Calculated properties

Calculations on a Pd-for-Ga substitution in GaSb with DD-RSH-CAM (remark: a further charge may be stable) yield a max. stable charge state q of 0.00 e and a lower limit of the stable charge states of -2 e. Calculations on a surface Ir atom (bonded to H and 9 Ir; level with the adsorbate-free surface's top heavy atom; one of 3 alike) beside reacted SiH2(NMe2)2 (split into C4H12N2Si (on Ir) and 2 × H (on Ir)) on adsorbate-free Ir(111) (surface concentration Γ = 0.98 nm⁻²) with PBEsol ΔSCF on r2SCAN+rVV10 geometries (remark: its lab check passed, but had no case like this; other products may be lower) yield an Ir 4f7/2 core-level binding energy relative to EF (calibrated against one experimental peak) of 60.37 eV and an Ir 4f7/2 binding energy shift relative to the substrate peak of -0.44 eV. With LC-ωPBE-D3(BJ)/SMD//B3LYP-D4, we obtain for the aqueous cleavage of the Sn-O bond of Sn(CH3)(OH)2-OSn(OH)2CH3 (a cluster model of a tin-oxo resist) by Cl⁻ (plus 3 explicit H2O, etchant conc. 1 M, route beginning with attachment of the incoming group to the metal) (remark: this method missed its lab check; the metal has fewer neighbors than in many solids, so may react far more easily than its film; the metal may hold too few waters; ωB97M-V's barriers on metals are below measured ones; forms with a further bridge, which can be much lower, were left out) a ΔG‡ at 25 °C (maximum rise in G from the reactants or any prior minimum) of 26.0 kJ mol⁻¹ and a common logarithm of the transition-state theory (TST) rate per bond per second in 1 molar etchant at 25 °C of 8.2. With PBEsol on HSE06 geometries, we obtain for a Ca-for-Al substitution adjacent to an interstitial H atom in sapphire (Al2O3) (charge -1, spin 1/2, about C1 symmetry, nucleus: O with 4 Al at 1.86 to 2.01 Å and 1 H at 2.01 Å, 2.01 Å from the atom with the most spin) (remark: this charge is never the stable one) an isotropic hyperfine interaction with the oxygen-17 nucleus of -40.7 MHz, an anisotropic ¹⁷O hyperfine coupling constant b (A∥ = a + 2b) of -9.98 MHz, a CQ(¹⁷O) of 1.93 MHz and a local spin population from Voronoi analysis of 0.058 electrons. With PBEsol ΔSCF on r2SCAN+rVV10 geometries, we obtain for a Cl atom (in Cl2Si; bonded to Si; one of 2 alike) of the adsorbed product of the step SiCl3* → SiCl2* + Cl* (earlier: Si2Cl6 dissociates at its bond to SiCl3; SiCl3 = trichlorosilyl) on clean m-ZrO2(-111) (surface concentration Γ = 0.75 nm⁻²) (remark: its lab check passed, but had no case like this; the product may have lower forms) an EB(Cl 2p3/2) (adsorbate-free surface E_vac = 0, calibrated to one experimental line) of 204.44 eV. Calculations on the reaction Mo(C6H6)2* → Mo(cyclo[CCHCHCHCHCH])(C6H6)* + H* on Si-terminated Mo5Si3(110) with rev-vdW-DF2 yield a d(C–H) at the transition state for the bond being cleaved of 1.62 Å, a modulus of the imaginary harmonic frequency of the transition structure on a rigid slab of 951 cm-1, a net charge on the adsorbate at the saddle point (Bader partitioning) of -0.20 e and a change in forward activation energy on including zero-point energy of -0.20 eV. With HSE06 on r2SCAN geometries, we obtain for an O atom (bonded to 1 In and 2 Ga; 3.98 Å from the defect) at interstitial H (charge -1; as H on metal; nearest metals In at 1.8 Å, In at 2.3 Å, Ga at 2.4 Å, Ga at 2.6 Å and Ga at 2.9 Å) in amorphous In-Ga-O with In:Ga = 3:1 (remark: such values missed their lab check; a learned potential made the glass; it may ionize in a larger cell; usually not the lowest form at this charge) a nuclear quadrupole coupling constant C_Q of ¹⁷O of 4.21 MHz. Calculations on SiClF3 adsorbed on Si-terminated HfSi(210) (axes b < c < a) with optB88-vdW//rev-vdW-DF2 (remark: the same calculation in rev-vdW-DF2 missed its lab check on binding energies) yield a harmonic free energy of adsorption at 10 Pa and 200 °C of 0.66 eV, a harmonic free energy of adsorption at 10 Pa and 300 °C of 0.89 eV and a harmonic free energy of adsorption at 10 Pa and 400 °C of 1.13 eV.